Simulation summary

Q: What does r2SCAN+rVV10 give for C6H4Cl2N2Ni [Pnma]?
A: The electrons per atom (filled shells, H 1s) is 0.7, the band centre from the valence band top (filled shells, H 1s) is -6.12 eV, the electrons per atom (filled shells, Cl 3p) is 5.6 and the band centre from the valence band top (filled shells, Cl 3p) is -2.44 eV.

Q: What does r2SCAN+rVV10 give for triclinic C₆H₅NO₅S [P1̄]?
A: The electrons per atom (filled shells, N 2p) is 3.5, the band centre from the valence band top (filled shells, N 2p) is -6.62 eV, the electrons per atom (filled shells, S 3p) is 1.5 and the band centre from the valence band top (filled shells, S 3p) is -6.42 eV.

Task: estimate the r2SCAN meta-GGA result for Sc2HfRh [Cmcm].
Answer: electrons per atom (filled shells, Sc 3d) 1.8, band centre from the Fermi level (filled shells, Sc 3d) -1.60 eV, electrons per atom (filled shells, Hf 5d) 3.0, band centre from the Fermi level (filled shells, Hf 5d) -1.67 eV, electrons per atom (filled shells, Rh 4d) 8.4 and band centre from the Fermi level (filled shells, Rh 4d) -3.12 eV

Task: estimate the r2SCAN+rVV10 result for tetragonal HgGa₂Po₄ [I4̄].
Answer: electrons per atom (filled shells, Po 6p) 4.3 and band centre from the valence band top (filled shells, Po 6p) -2.44 eV

Task: estimate the r2SCAN+U+rVV10 result for monoclinic Fe₂HBr₈ [C2/m].
Answer: electrons per atom (filled shells, Fe 3d) 6.0, band centre from the valence band top (filled shells, Fe 3d) -5.41 eV, electrons per atom (filled shells, H 1s) 0.6, band centre from the valence band top (filled shells, H 1s) -5.30 eV, electrons per atom (filled shells, Br 4p) 5.3 and band centre from the valence band top (filled shells, Br 4p) -1.59 eV

Q: What does r2SCAN meta-GGA give for Sr12Sn4N3 [P4/mmm]?
A: The electrons per atom (filled shells, Sn 5s) is 1.7, the band centre from the Fermi level (filled shells, Sn 5s) is -6.17 eV, the electrons per atom (filled shells, Sn 5p) is 4.2, the band centre from the Fermi level (filled shells, Sn 5p) is -0.67 eV, the electrons per atom (filled shells, N 2p) is 4.9 and the band centre from the Fermi level (filled shells, N 2p) is -1.04 eV.

Task: estimate the r2SCAN meta-GGA result for trigonal Rb₃AcNb₂O₈ [P3̄m1].
Answer: electrons per atom (filled shells, Nb 4d) 2.8, band centre from the valence band top (filled shells, Nb 4d) -2.38 eV, electrons per atom (filled shells, O 2p) 4.9 and band centre from the valence band top (filled shells, O 2p) -1.25 eV

Q: What does r2SCAN meta-GGA give for cubic Ti₆AuZn [Pm3̄]?
A: The electrons per atom (filled shells, Ti 3d) is 3.0, the band centre from the Fermi level (filled shells, Ti 3d) is -1.11 eV, the electrons per atom (filled shells, Au 5d) is 9.4, the band centre from the Fermi level (filled shells, Au 5d) is -5.59 eV, the electrons per atom (filled shells, Zn 3d) is 9.9 and the band centre from the Fermi level (filled shells, Zn 3d) is -7.07 eV.

Q: What does r2SCAN meta-GGA give for BaZn6Ge2 [P4/mmm]?
A: The electrons per atom (filled shells, Ge 4p) is 3.8 and the band centre from the Fermi level (filled shells, Ge 4p) is -2.88 eV.

Q: What does r2SCAN meta-GGA give for monoclinic Ca₄RuIn [C2/c]?
A: The electrons per atom (filled shells, Ru 4d) is 8.0, the band centre from the Fermi level (filled shells, Ru 4d) is -1.65 eV, the electrons per atom (filled shells, In 5s) is 1.7, the band centre from the Fermi level (filled shells, In 5s) is -5.22 eV, the electrons per atom (filled shells, In 5p) is 3.7 and the band centre from the Fermi level (filled shells, In 5p) is -1.08 eV.

Task: estimate the r2SCAN+rVV10 result for tetragonal K₈PbTe₆ [I4̄2m].
Answer: electrons per atom (filled shells, K 3p) 6.0, band centre from the Fermi level (filled shells, K 3p) -14.22 eV, electrons per atom (filled shells, Pb 6s) 1.9, band centre from the Fermi level (filled shells, Pb 6s) -7.68 eV, electrons per atom (filled shells, Pb 6p) 1.9 and electrons per atom (filled shells, Te 5s) 1.8

Q: What does r2SCAN+rVV10 give for C10H12O3N2 [P1]?
A: The electrons per atom (filled shells, C 2p) is 2.7, the band centre from the valence band top (filled shells, C 2p) is -4.17 eV, the electrons per atom (filled shells, H 1s) is 0.7, the band centre from the valence band top (filled shells, H 1s) is -5.12 eV, the electrons per atom (filled shells, O 2p) is 4.5 and the band centre from the valence band top (filled shells, O 2p) is -3.27 eV.

Q: What does r2SCAN+U+rVV10 give for trigonal TlNiAsBr₆ [P312]?
A: The electrons per atom (filled shells, Tl 6s) is 2.0, the band centre from the valence band top (filled shells, Tl 6s) is -3.60 eV, the electrons per atom (filled shells, Tl 6p) is 0.8, the electrons per atom (filled shells, Ni 3d) is 8.3, the band centre from the valence band top (filled shells, Ni 3d) is -3.84 eV and the electrons per atom (filled shells, As 4s) is 2.0.

Q: What does r2SCAN+rVV10 give for monoclinic AgHI [C2/m]?
A: The electrons per atom (filled shells, Ag 4d) is 9.9, the band centre from the valence band top (filled shells, Ag 4d) is -3.14 eV, the electrons per atom (filled shells, H 1s) is 1.0, the band centre from the valence band top (filled shells, H 1s) is -5.06 eV, the electrons per atom (filled shells, I 5p) is 5.4 and the band centre from the valence band top (filled shells, I 5p) is -2.10 eV.

Task: estimate the r2SCAN meta-GGA result for hexagonal La₃Mg₃IrPd₂ [P6̄2m].
Answer: electrons per atom (filled shells, La 5d) 2.4, band centre from the Fermi level (filled shells, La 5d) -2.13 eV, electrons per atom (filled shells, La 4f) 0.2, band centre from the Fermi level (filled shells, La 4f) -1.92 eV, electrons per atom (filled shells, Ir 5d) 8.5 and band centre from the Fermi level (filled shells, Ir 5d) -2.35 eV

Q: What does r2SCAN+rVV10 give for monoclinic ZrTaSe₄ [P2/m]?
A: The electrons per atom (filled shells, Zr 4d) is 2.8, the electrons per atom (filled shells, Ta 5d) is 3.7, the electrons per atom (filled shells, Se 4p) is 4.4 and the band centre from the Fermi level (filled shells, Se 4p) is -3.51 eV.

Task: estimate the r2SCAN meta-GGA result for triclinic Hf₂ON₂ [P1].
Answer: electrons per atom (filled shells, Hf 5d) 1.9, band centre from the valence band top (filled shells, Hf 5d) -3.33 eV, electrons per atom (filled shells, O 2p) 5.0, band centre from the valence band top (filled shells, O 2p) -4.06 eV, electrons per atom (filled shells, N 2p) 4.2 and band centre from the valence band top (filled shells, N 2p) -2.18 eV

Q: What does r2SCAN meta-GGA give for tetragonal Cs₃RuF₇ [P4/mbm]?
A: The electrons per atom (filled shells, Cs 5p) is 5.9, the band centre from the valence band top (filled shells, Cs 5p) is -7.15 eV, the electrons per atom (filled shells, Ru 4d) is 5.6, the band centre from the valence band top (filled shells, Ru 4d) is -4.09 eV, the electrons per atom (filled shells, F 2p) is 5.6 and the band centre from the valence band top (filled shells, F 2p) is -4.33 eV.

Q: What does r2SCAN meta-GGA give for tetragonal Zr₂Co₂Ir₂ZnIn [P4̄m2]?
A: The electrons per atom (filled shells, Zn 3d) is 10, the band centre from the Fermi level (filled shells, Zn 3d) is -6.83 eV, the electrons per atom (filled shells, In 5s) is 1.1, the band centre from the Fermi level (filled shells, In 5s) is -6.78 eV, the electrons per atom (filled shells, In 5p) is 2.5 and the band centre from the Fermi level (filled shells, In 5p) is -3.38 eV.

Task: estimate the r2SCAN+rVV10 result for C8H6Cl2HgN4 [P2/c].
Answer: electrons per atom (filled shells, Hg 5d) 10, band centre from the valence band top (filled shells, Hg 5d) -5.05 eV, electrons per atom (filled shells, C 2p) 2.5, band centre from the valence band top (filled shells, C 2p) -5.60 eV, electrons per atom (filled shells, N 2p) 3.4 and band centre from the valence band top (filled shells, N 2p) -4.10 eV

Task: estimate the r2SCAN meta-GGA result for tetragonal Mn₃Rh₄Ga [I4/mmm].
Answer: electrons per atom (filled shells, Ga 4p) 2.3 and band centre from the Fermi level (filled shells, Ga 4p) -3.87 eV

Q: What does r2SCAN meta-GGA give for La2Ni4Sb3P [P-4m2]?
A: The electrons per atom (filled shells, La 5d) is 2.3, the band centre from the Fermi level (filled shells, La 5d) is -2.94 eV, the electrons per atom (filled shells, La 4f) is 0.2, the band centre from the Fermi level (filled shells, La 4f) is -1.86 eV, the electrons per atom (filled shells, Ni 3d) is 8.9 and the band centre from the Fermi level (filled shells, Ni 3d) is -1.97 eV.

Q: What does r2SCAN meta-GGA give for orthorhombic Sc₄ZnSnO [Cmcm]?
A: The electrons per atom (filled shells, Sn 5p) is 3.5, the band centre from the Fermi level (filled shells, Sn 5p) is -2.52 eV, the electrons per atom (filled shells, O 2p) is 4.9 and the band centre from the Fermi level (filled shells, O 2p) is -6.82 eV.

Task: estimate the r2SCAN meta-GGA result for monoclinic YScSi₂O₇ [C2].
Answer: electrons per atom (filled shells, O 2p) 5.1 and band centre from the valence band top (filled shells, O 2p) -2.28 eV

Task: estimate the r2SCAN+rVV10 result for TlNbO3 [R-3].
Answer: electrons per atom (filled shells, Tl 6s) 1.7, band centre from the valence band top (filled shells, Tl 6s) -3.49 eV, electrons per atom (filled shells, Tl 6p) 0.6, band centre from the valence band top (filled shells, Tl 6p) -3.68 eV, electrons per atom (filled shells, Nb 4d) 2.5 and band centre from the valence band top (filled shells, Nb 4d) -4.63 eV

Q: What does r2SCAN meta-GGA give for tetragonal Ti₂Ir₃In [P4/mmm]?
A: The electrons per atom (filled shells, In 5p) is 2.3 and the band centre from the Fermi level (filled shells, In 5p) is -4.68 eV.

Task: estimate the r2SCAN+rVV10 result for Tl3Ac2BiS6 [C2/m].
Answer: electrons per atom (filled shells, Tl 6s) 1.9, band centre from the valence band top (filled shells, Tl 6s) -4.16 eV, electrons per atom (filled shells, Tl 6p) 0.9, electrons per atom (filled shells, Bi 6s) 2.0, band centre from the valence band top (filled shells, Bi 6s) -9.89 eV and electrons per atom (filled shells, Bi 6p) 2.1

Task: estimate the r2SCAN meta-GGA result for NaLi2InCl6 [R3].
Answer: electrons per atom (filled shells, In 5s) 0.8, band centre from the valence band top (filled shells, In 5s) -5.58 eV, electrons per atom (filled shells, In 5p) 1.4, electrons per atom (filled shells, Cl 3p) 5.6 and band centre from the valence band top (filled shells, Cl 3p) -1.08 eV

Q: What does r2SCAN meta-GGA give for Sr9Tl4H [I4/m]?
A: The electrons per atom (filled shells, Tl 6s) is 1.7, the band centre from the Fermi level (filled shells, Tl 6s) is -6.30 eV, the electrons per atom (filled shells, Tl 6p) is 3.5, the band centre from the Fermi level (filled shells, Tl 6p) is -0.82 eV, the electrons per atom (filled shells, H 1s) is 1.7 and the band centre from the Fermi level (filled shells, H 1s) is -4.51 eV.

Q: What does r2SCAN meta-GGA give for orthorhombic BaAgIn₄ [Cmcm]?
A: The electrons per atom (filled shells, In 5p) is 2.1 and the band centre from the Fermi level (filled shells, In 5p) is -2.68 eV.

Q: What does r2SCAN+rVV10 give for monoclinic BaPdZrTe₃ [P2₁/m]?
A: The electrons per atom (filled shells, Ba 5p) is 6.0, the band centre from the Fermi level (filled shells, Ba 5p) is -14.08 eV, the electrons per atom (filled shells, Pd 4d) is 9.4, the band centre from the Fermi level (filled shells, Pd 4d) is -2.78 eV, the electrons per atom (filled shells, Zr 4d) is 2.9 and the band centre from the Fermi level (filled shells, Zr 4d) is -3.01 eV.

Task: estimate the r2SCAN meta-GGA result for tetragonal Zr₄TcZn₃ [P4/mmm].
Answer: electrons per atom (filled shells, Zr 4d) 3.4, band centre from the Fermi level (filled shells, Zr 4d) -1.82 eV, electrons per atom (filled shells, Tc 4d) 6.3, band centre from the Fermi level (filled shells, Tc 4d) -2.01 eV, electrons per atom (filled shells, Zn 3d) 9.9 and band centre from the Fermi level (filled shells, Zn 3d) -7.22 eV